Calculated properties

At the DD-RSH-CAM level, a titanium interstitial defect in InAl$_3$As$_4$ (P$\bar{4}$3m) (an ordered alloy) shows a d$_{NN}$(Ti–Al) at q = +2 of 2.72 angstrom, a d$_{NN}$(Ti–Al) at q = +1 of 2.66 angstrom and a d$_{NN}$(Ti–Al) at q = 0 of 2.65 angstrom.